Computed values

Task: estimate the MACE-MPA-0+D3(BJ) (machine-learned potential) result for I substituting for S (site 2 of 2) in Cd2Zn2S3Se (space group Amm2) (1 in 12).
Answer: ΔE_sub 0.78 eV

Task: estimate the r2SCAN+SOC result for a Hf_{Zr} center (14-fold site) in orthorhombic Zr5Si3 (space group Fmmm, #69) (1 out of 20).
Answer: ΔE_sub 0.15 eV

Q: What does PBEsol give for Al substituting for Mg (next to 4 Ag and 4 Mg) in Mg2LaAg (space group F-43m) (1 in 16)?
A: The ΔE_sub is -0.20 eV.

Q: What does PET-OMat-S (machine-learned potential) give for an Al_{Ge} center (site 5 of 5) in triclinic Sn3Ge5SeTe7 (space group P1, #1) (1 out of 10)?
A: The ΔE_sub is -0.15 eV.

Task: estimate the r2SCAN result for a Sr_{Ba} center in rhombohedral LaBaTe2 (space group R3m, #160) (1 out of 7) (remark: doubtful: it includes the strain energy of another functional's geometry).
Answer: ΔE_sub 0.32 eV

Q: What does rev-vdW-DF2 give for a Sb_{As} center (8-fold site) in tetragonal Rh5Nb4As5 (space group I-4, #82) (1 out of 15) (remark: doubtful: it includes the strain energy of another functional's geometry)?
A: The ΔE_sub is 0.29 eV.

Q: What does optB88-vdW give for an In_{Si} center (8-fold site) in hexagonal Pd6BaSi4 (space group P-6m2, #187) (1 out of 12) (remark: doubtful: it includes the strain energy of another functional's geometry)?
A: The ΔE_sub is 0.19 eV.

Q: What does PBEsol give for an Au_{Pd} center in cubic PdRhYCa (space group F-43m, #216) (1 out of 8)?
A: The ΔE_sub is -0.12 eV.

Q: What does HSE06 give for Ca substituting for Sb (6-fold site) in Sb4Te3 (space group R-3m) (1 in 16)?
A: The ΔE_sub is -3.19 eV.

Task: estimate the PBEsol result for a Na_{Sr} center (next to 12 Al and 4 Sr) in trigonal Al8CaSr3 (space group P3m1, #156) (1 out of 9).
Answer: ΔE_sub 0.91 eV

Q: What does SevenNet-0 (machine-learned potential) give for a Fe_{Si} center in fluorite-type cobalt disilicide (1 out of 32)?
A: The ΔE_sub is -0.14 eV.

Task: estimate the PET-OMat-S (machine-learned potential) result for a W_{Nb} center in rock-salt niobium monocarbide (space group Fm-3m, #225) (1 out of 16).
Answer: ΔE_sub 1.50 eV

Task: estimate the PBEsol result for an In_{Ga} center in chalcopyrite AGSe (space group I-42d, #122) (1 out of 8).
Answer: ΔE_sub 0.22 eV

Q: What does PET-OMAD-S (machine-learned potential) give for Au substituting for Pt in V6PtIn (space group Pm-3) (1 in 4)?
A: The ΔE_sub is 1.39 eV.

Task: estimate the PBEsol result for a F_{O} center (next to 4 V) in cubic V2Si2O7 (space group Fd-3m, #227) (1 out of 28).
Answer: ΔE_sub 1.19 eV

Q: What does r2SCAN give for an Al_{Mg} center (next to 6 Ga and 6 Mg) in hexagonal GaMg2 (space group P-62m, #189) (1 out of 24)?
A: The ΔE_sub is 0.32 eV.